{"compound": "amorphous indium gallium zinc oxide with an atomic ratio of In:Ga:Zn = 2:1:3", "system": "O atom (bonded to 1 Ga and 3 Zn at 1.90 to 2.02 Å), defect-free, quenched sample 5", "method": "r2SCAN with semicore states", "remark": "such values missed their lab check; a learned potential made the glass; the sign means little, as η is near 1", "¹⁷O quadrupolar coupling constant C_Q [MHz]": -2.03}
{"compound": "KTaO₃ with the perovskite structure", "system": "(111) film at +2% biaxial strain, space group Cm, pseudocubic axes a ≤ b ≤ c", "method": "DFT-PBEsol", "remark": "the same calculation in PBEsol on the r2SCAN+rVV10 structure missed its lab check", "high-frequency dielectric constant along a": 5.36, "clamped-ion permittivity along the b axis": 5.36, "ε∞ (E ∥ c)": 5.30}
{"compound": "t-phase ZrO₂ (P42/nmc) with 6.25% Nd (cation-site basis) and 1.56% compensating O vacancies (O-site basis)", "system": "clamped to the polar phase's (001) plane at -2% biaxial strain, in its own lowest orientation, one quasi-random Zr30Nd2O63 cell", "method": "r2SCAN+rVV10", "remark": "this method missed its lab check", "total energy difference with respect to the Pca2_1 ferroelectric film [meV per formula unit]": -8.8}
{"compound": "Mo2C", "space_group": "Pbcn", "system": "Pt migration by the vacancy mechanism, on Mo's site, paired with a vacancy of Mo, axes a < c < b", "method": "DFT (r2SCAN)", "remark": "not checked against measurements", "solute–vacancy binding energy (positive = attractive) [eV]": 0.50}
{"compound": "6-layer MoS₂ with the layer registry AbA/BcB/AbA/CaC/BcB/CaC", "system": "sites lettered from the bottom, anions in capitals", "method": "rev-vdW-DF2 with spin-orbit coupling", "remark": "not checked against measurements", "⟨φ⟩_2 − ⟨φ⟩_1 (layer averages of the electrostatic potential at the atoms, numbered from the lowest layer) [mV]": -51.3, "⟨φ⟩_3 − ⟨φ⟩_2 (layer averages of the electrostatic potential at the atoms, numbered from the lowest layer) [mV]": 61.6, "⟨φ⟩_4 − ⟨φ⟩_3 (layer averages of the electrostatic potential at the atoms, numbered from the lowest layer) [mV]": 63.3, "⟨φ⟩_5 − ⟨φ⟩_4 (layer averages of the electrostatic potential at the atoms, numbered from the lowest layer) [mV]": 62.0, "⟨φ⟩_6 − ⟨φ⟩_5 (layer averages of the electrostatic potential at the atoms, numbered from the lowest layer) [mV]": -70.4}
{"compound": "ZnO", "space_group": "P6₃mc", "system": "Na interstitial at a perfect basal screw dislocation, Burgers vector 1/3⟨11-20⟩, line along ⟨11-20⟩, core structure: shuffle set, in the middle of a six-membered ring, one defect per 12.9 Å of line", "method": "dielectric-dependent r2SCAN hybrid on r2SCAN geometries", "remark": "the same calculation in r2SCAN missed its lab check in Si", "binding energy to the dislocation in charge state +1 (positive = attractive) [eV]": 0.34}
{"compound": "bare C-type In₂O₃(111)", "system": "band of the Mo-Cl stretch of Cl bonded to Mo (one mode per cell) at the reacting site after the step MoO2Cl2 → MoO2Cl* + Cl*, 1.8 nm² cell", "method": "rev-vdW-DF2", "remark": "not checked against measurements; other bonds also changed, which the equation doesn't show; the product may have lower forms", "infrared band strength per cell for out-of-plane polarisation [km/mol]": 64}
{"compound": "amorphous indium gallium zinc oxide with an atomic ratio of In:Ga:Zn = 1:3:2", "system": "O atom (bonded to 2 Ga and 1 Zn; 2.20 Å from the defect) at an O vacancy (charge +2; the missing O was bonded to 1 In, 1 Ga and 2 Zn; nearest metals Ga at 1.9 Å, Zn at 2.3 Å, Zn at 2.3 Å, In at 2.8 Å and Zn at 3.4 Å)", "method": "DFT (r2SCAN)", "remark": "not checked against measurements; a learned potential made the glass; without the cell's charged background, about 0.2 eV higher per unit of positive charge; with the core hole its sign may differ", "initial-state contribution to the O 1s binding energy shift from the average over O atoms in the defect-free film [eV]": 0.53, "initial-state oxygen 1s core-electron binding energy minus that of the same atom without the defect [eV]": 0.31}
{"compound": "amorphous SrTiO₃ with one added Ir atom", "system": "charge 0, mean over cells' lowest sites", "method": "DFT (r2SCAN)", "remark": "not checked against measurements; a learned potential made the glass", "dissolution energy relative to bulk Ir [eV]": 3.32, "formation energy with μ_Ir set to the energy of an isolated Ir atom [eV]": -3.79}
{"compound": "F/c-TaN(100) (cubic phase) with 2.6 F atoms nm⁻² adsorbed on the originally clean surface", "system": "0.77 nm² cell", "method": "r2SCAN+rVV10", "remark": "from a provisional projection; the starting surface has a lower form", "⟨ICOHP⟩ of intact Ta–N back bonds, before modification, surface Ta sites taking up 1 added F [eV]": -4.08}
{"compound": "Zn₃MgSe₄", "space_group": "P-43m", "system": "interstitial Pt atom, an ordered alloy", "method": "DFT (r2SCAN)", "remark": "the spin is unsure; a lower state may be missing", "number of unpaired electrons (q = +1)": 1, "number of unpaired electrons (q = 0)": 0.0, "Pt site-projected magnetic moment inside the PAW augmentation sphere, defect charge +1 [μ_B]": 0.37}
{"compound": "(001)-oriented monoclinic ZrO₂ after surface hydroxylation (7.5 × 10¹⁴ OH/cm² in bridging sites)", "system": "O atom (in C4H13HfN2O; bonded to H and Hf, and to Zr of the surface) of the adsorbed product of the step O-Hf(NMe2)3* + H2O → O-Hf(NMe2)2(OH)* + HNMe2 (earlier: Hf(NMe2)4 binds at O-H and loses NMe2 as HNMe2), coverage 0.93 per nm²", "method": "r2SCAN on r2SCAN+rVV10 geometries", "remark": "the product may have lower forms", "O Bader charge (ground state) [e]": -1.31, "final-state partial charge on O from Bader analysis, including the charge of the core hole [e]": -0.98, "gain in QTAIM electron population of the adsorbate due to the core hole (exaggerates the charge transfer)": 0.19}
{"compound": "ferroelectric orthorhombic HfO₂", "system": "N-on-O substitution, on the O site with 4 Hf neighbours at a mean 2.18 Å, net spin 0 μB at charge +5 and 1 μB at charge +4, in a metastable form at charge +5", "method": "hybrid DFT (HSE06)", "remark": "it has rearranged away from the named sites; one charge is never the lowest (negative U); an unsure charge correction; a lower structure may be missing; such energies were too low in their lab check", "classical (Franck-Condon) emission energy for radiative electron capture at charge +5 [eV]": 4.44, "vertical optical ionization energy, hole to the valence band, initial charge state +5 [eV]": 1.65}
{"compound": "amorphous-phase InGaZnO₄", "system": "O atom (bonded to 3 In and 1 Ga; 3.69 Å from the defect) at an O vacancy holding one H (charge -1; as H on metal; the missing O was bonded to 1 In and 2 Ga; nearest metals Ga at 1.7 Å, Ga at 1.8 Å, In at 2.4 Å, Zn at 2.8 Å and Zn at 3.2 Å)", "method": "DFT (r2SCAN)", "remark": "not checked against measurements; a learned potential made the glass; metals trap two of the electrons, and in HSE06 such forms are almost never as stable as charge +1; without the cell's charged background, about 0.2 eV higher per unit of positive charge; with the core hole its sign may differ", "initial-state contribution to the O 1s binding energy shift from the average over O atoms in the defect-free film [eV]": -0.06, "initial-state oxygen 1s core-electron binding energy minus that of the same atom without the defect [eV]": 0.31}
{"compound": "Be-doped GaP (F-43m, 6.25% of Ga sites substituted, 1.5×10²¹ cm⁻³)", "system": "periodic array of neutral dopants, at the undoped r2SCAN lattice, no spin-orbit coupling", "method": "LAK on r2SCAN geometries", "remark": "not checked against measurements", "VBM position above EF in the charged, jellium-compensated undoped cell with the same hole count [eV]": 0.321}
{"compound": "clean Ni(111)", "system": "ordered monolayer of the phosphonic acid C6H7O3P (R-PO(OH)2 → RPO3H* + ½ H2, R = phenyl), 3.21 molecules per nm², 1 per cell", "method": "rev-vdW-DF2", "remark": "not checked against measurements; uncertain by about 0.2 μB", "FM slab spin moment difference, coated minus uncoated [μB per molecule]": 0.3}
{"compound": "Be/Hf co-substituted wurtzite GaN with cation-site fractions of 4.17% Be and 4.17% Hf", "system": "stress-free, one quasi-random Ga44Be2Hf2N48 cell", "method": "r2SCAN+rVV10", "remark": "this method missed its lab check", "basal-plane high-frequency permittivity ε∞,11, 3 ∥ c": 5.44, "high-frequency relative permittivity ε∞ along c": 5.62}
{"compound": "OH-terminated α-cristobalite SiO₂(101) with 4.9 single Si-OH groups per nm²", "system": "band of the antisymmetric C-H stretch of CH2 bonded to C and Mo (mixed with the antisymmetric C-H stretch of CH3 bonded to C; one mode per cell) at the reacting site after the step O-MoCl4* + AlEt3 → O-MoEtCl3* + AlEt2Cl (earlier: MoCl5 binds at O-H and loses Cl as HCl), 1.6 nm² cell", "method": "r2SCAN+rVV10", "remark": "not checked against measurements; the product may have lower forms", "infrared band strength per cell for out-of-plane polarisation [km/mol]": 0.1}
{"compound": "interstitial H near the interface of SiO2 on GaN(1-100)", "system": "3.3 Å into the amorphous SiO2 from interface 1, bonded to 1 O at charge +1, bonded to 1 Si at charge -1", "method": "TASK", "remark": "one site in one model; its depth differs with its charge; the same calculation in HSE06 missed its lab check", "disproportionation energy U_eff for 2 D^q → D^(q+1) + D^(q−1), q = 0 [eV]": -3.45}
{"compound": "one Rh atom adsorbed on a monolayer of h-BN", "method": "HSE06//r2SCAN+rVV10", "remark": "the same calculation in r2SCAN+rVV10 missed its lab check on barriers", "Ed (hopping, easiest direction) [eV]": 0.039}
{"compound": "amorphous Ga2O3", "system": "Ga atom (bonded to 4 O; 3.67 Å from the defect) at interstitial H (charge +1; as a hydroxyl; nearest metals Ga at 2.3 Å, Ga at 2.6 Å, Ga at 2.7 Å, Ga at 2.7 Å and Ga at 2.9 Å)", "method": "DFT (r2SCAN)", "remark": "not checked against measurements; a learned potential made the glass; without the cell's charged background, about 0.2 eV higher per unit of positive charge; with the core hole its sign may differ", "initial-state contribution to the Ga 1s binding energy shift from the average over Ga atoms in the defect-free film [eV]": -0.03, "initial-state gallium 1s core-electron binding energy minus that of the same atom without the defect [eV]": 0.01}
{"compound": "Ru", "space_group": "P6₃/mmc", "system": "substitutional Mn-Mn pair on Ru sites, 96-site supercell, 4.69 Å apart, on lattice sites 4.69 Å apart, sharing 2 host neighbours, antiparallel moments", "method": "PBEsol on rescaled r2SCAN geometries", "remark": "the same calculation in r2SCAN missed its lab check on indium's pairs in Cu and Ag; the functionals find different magnetic states", "binding energy Eb (positive values indicate an attractive interaction) [eV]": 0.014}
{"compound": "surface reaction SiH₂Cl₂* → SiHCl₂* + H* on silicon-terminated NbSi₂(10-12) precovered with 7.8 CH₃O/nm²", "system": "1.53 nm² cell", "method": "optB88-vdW//rev-vdW-DF2", "remark": "not checked against measurements; the surface itself rearranges; an adsorbed state may be short-lived; it may split as it lands", "reaction energy E_rxn, non-interacting separate adsorbates [eV]": 0.79}
{"compound": "gas-phase protolysis MoO2(acac)2 + CH3CH(CH3)OH → MoO2(CH3CH(CH3)O)(acac) + Hacac", "system": "Hacac: acetylacetone (enol), acac: acetylacetonate", "method": "ωB97X-D3(BJ)", "Mo–O internuclear separation for the new bond in the first-listed product [Å]": 1.87, "MBO(Mo–O) for the new bond in the first product": 0.99, "Hirshfeld charge q(Mo) in the first product [e]": 0.95, "r_H–O (new bond in product 2) [Å]": 1.01, "second-product Mayer bond order for the newly created H–O bond": 0.86}
{"compound": "the transition state of the gas-phase ligand exchange Hf(N(CH3)2)3Cp + AlH3 → HfH(N(CH3)2)3 + AlH2Cp", "system": "singlet path, step 1 of 2", "method": "ωB97X-D3(BJ)", "d(Hf–C) for the bond broken by the reaction [Å]": 2.52, "Mayer bond order for the hafnium–carbon bond that undergoes cleavage in the reaction": 0.94, "d(Al–H) for the bond broken by the reaction [Å]": 1.61, "Mayer bond order for the aluminum–hydrogen bond that undergoes cleavage in the reaction": 0.63, "Hf–H separation for the bond created by the reaction [Å]": 2.15, "Mayer bond order of the Hf–H bond formed in the reaction": 0.31}
{"compound": "clean Pt(111)", "system": "ordered monolayer of the phosphonic acid C12H24F3O3P (R-PO(OH)2 → RPO3H* + ½ H2, R = 12,12,12-trifluorododecyl), 4.28 molecules per nm², 2 per cell", "method": "rev-vdW-DF2", "remark": "this kind of calculation missed its lab check; such changes were mostly too negative", "WF shift vs. uncoated substrate [eV]": -0.21}
{"compound": "tetragonal (P42/nmc) HfO2 with Ba on 6.25% of the cation sites and compensating vacancies on 3.12% of the O sites", "system": "clamped to the polar phase's (001) plane at -2% biaxial strain, in its own lowest orientation, one quasi-random Hf30Ba2O62 cell", "method": "r2SCAN+rVV10", "remark": "the tetragonal cell is distorted, and is tetragonal only on average", "ECN of Ba": 7.6, "mean bond length at Ba sites [Å]": 2.610, "ECN of Hf": 6.6, "mean bond length at Hf sites [Å]": 2.122, "ECN of O": 3.3, "mean bond length at O sites [Å]": 2.127}
{"compound": "fcc Rh Σ3(112)[1-10] symmetrical tilt grain boundary with Co solute", "system": "substituting on the most compressed Rh site, one solute atom per 0.71 nm²", "method": "DFT (r2SCAN)", "remark": "this method missed its lab check", "energy of the segregated solute minus that of the solute on a substitutional site in bulk Rh [eV]": 0.00}
{"compound": "gaseous Ti(NCO)4", "system": "name: tetrakis(isocyanato)titanium", "method": "G0W0@ωB97X-D3(BJ)//ωB97X-D3(BJ)", "remark": "not checked against measurements", "electron binding energy of occupied level 7, numbered downward from the highest with degenerate levels taken together [eV]": 18.1, "electron binding energy of occupied level 8, numbered downward from the highest with degenerate levels taken together [eV]": 18.3, "electron binding energy of occupied level 9, numbered downward from the highest with degenerate levels taken together [eV]": 28.9, "electron binding energy of occupied level 10, numbered downward from the highest with degenerate levels taken together [eV]": 34.4}
{"compound": "reaction (Cp)* → cyclo[CCHCHCHCH]* + H* on Si-terminated NiSi2(111) precovered with 5.2 CH3 per nm²", "system": "1.15 nm² cell", "method": "RPBE//rev-vdW-DF2", "remark": "not checked against measurements", "reaction energy E_rxn, non-interacting separate adsorbates [eV]": 0.27}
{"compound": "NbC", "space_group": "Fm-3m", "system": "K-on-Nb substitution", "method": "optB86b-vdW on r2SCAN geometries", "remark": "not checked against measurements; may not be converged with the cell's size", "defect formation energy of dissolved K, chemical potentials fixed by bulk K and bulk Nb [eV]": 6.90}
{"compound": "cubic Y₂O₃", "system": "pair made of an O interstitial and an O interstitial, charge -1, spin 1/2, about C1 symmetry", "method": "r2SCAN on HSE06 geometries", "remark": "this charge is never the stable one", "spin population summed over all O atoms [electrons]": 1.00, "spin population summed over all Y atoms [electrons]": 0.00}